First-principles data

r²SCAN gives a Zn atom (bonded to 4 O at 1.90 to 2.07 Å) in amorphous InGaZnO4 (defect-free, quenched sample 2) (remark: such values missed their lab check; a learned potential made the glass) a quadrupole coupling C_Q of ⁶⁷Zn of -17.5 MHz and a field-gradient asymmetry η of 0.60.